compound, space group, method, result
ScAgNiGa, P63mc, PBEsol, cell volume per atom 16.0 Å^3/atom
Au5InF8, R-3m, SCAN, average DOS within approximately ±0.4 eV of the Fermi level 0.697 states/eV per atom
ordered Ta0.625Nb0.375, Im-3m, PET-OMat-S (machine-learned potential), polycrystalline P-wave velocity 3.956 km/s; aggregate shear-wave velocity VS 1.329 km/s; Debye temperature ΘD from the average sound velocity 170.8 K
Y3B, R-3m, vdW-DF, theoretical VBM–CBM gap 0.00 eV